According to MACE-MPA-0 (machine-learned potential), a neutral O vacancy (next to 1 Nb and 1 Ta) in K4Ta3NbO12 (Im-3m) (40-atom cell, from the pure elements) has an E_form of 4.96 eV. At the HSE06 level, P_O in ferroelectric lithium tantalate (No. 161) (site fraction 1/24) shows a calculated largest energy gap near the Fermi level of 1.839 eV, a calculated ε(lowest unoccupied) − ε(highest occupied) of 1.839 eV, a cell spin magnetic moment of 1 μB and a highest spin magnetic moment among all atomic sites of 0.423 μB. In the lab, undoped LiTaO3 (R3c) shows a band gap of 4.7 eV. According to HLE17, a thin film exposing the (11-20) face of AuSnAs (~8 Å thick, indexed on the ordered crystal's axes, outermost Au replaced by Hg) has a calculated bandgap energy of 0.00 eV. At the PBEsol level, a neutral La-on-Al antisite (6-fold site) in LaY2Cu2Al7 (C2/m) (36-atom cell, from the pure elements) shows an E_form of 2.93 eV. According to BEEF-vdW, HfAu2Al (No. 194) has a calculated bandgap energy of 0.00 eV. At the r2SCAN level, the (11-20) surface of Cd3Zn2S2Se3 (R3m) (6.1 Å film) shows a calculated minimum direct band gap of 2.163 eV. According to r2SCAN+D3(BJ)-ATM, Sr_i^{0} in ordered Ba0.5Sr0.5Al2O4 (No. 162) (42-atom supercell, referenced to the pure elements) has an E_form of 5.42 eV. According to PBEsol, Bi_Te in Ag2ZnSnS3Te (No. 1) (site fraction 1/5) (remark: doubtful: the moment doesn't fit the electron count, so bands are partly filled on this k-mesh) has a cell spin magnetic moment of 0.750 μB and a highest spin magnetic moment among all atomic sites of 0.158 μB. At the PBEsol level, V_Br^{0} in KHBr2 (No. 194) (32-atom supercell, referenced to the pure elements) shows an E_form of 3.49 eV. According to r2SCAN+rVV10, BiSbV2O8 (No. 82) has a ΔH_f of -2.10 eV/atom. At the r2SCAN level, the (11-20) surface of Ga3N2P (P3m1) (5.1 Å film) shows an avg. NN distance r_NN of 1.964 Å, a separation of the film's two opposite outermost atomic planes of 4.421 Å and a minimum nearest-neighbour distance of 1.852 Å. At the HSE06 level, C_N (site 2 of 2) in Hf5N4 (No. 166) (site fraction 1/16) shows a ΔE_sub of 0.97 eV. According to LDA, the (110) facet of HfZr3NbN5 (No. 107) (film 6.8 angstroms in thickness) (remark: doubtful: it includes the strain energy of another functional's geometry) has a surface energy of 1.92 J m-2. At the HSE06 level, AgCdGaTe3 (No. 8) shows a calculated largest energy gap near the Fermi level of 0.704 eV and a calculated ε(lowest unoccupied) − ε(highest occupied) of 0.704 eV. At the r2SCAN+rVV10 level, Ge substituting for Al in Heusler NbCo2Al (Fm-3m) (1 in 8) shows a ΔE_sub of 0.49 eV. According to PBEsol, the (100) facet of NbW2 (No. 65) (film 9.6 angstroms in thickness) has an average DOS within approximately ±0.2 eV of the Fermi level of 0.880 states/eV per atom.